regular silicon-silicon bond near the interface of SiO2 with (001) silicon (structural model 2), 1.9 Å into the Si from interface 1, total charge 0, reaction: Si-Si + NH3 → Si-NH2 + H-Si by RPBE (remark: one path at one site in one model; an end point may not be fully relaxed; more than one step, with one saddle converged; not checked against measurements) → E_TS relative to neutral site + NH3(g) 2.68 eV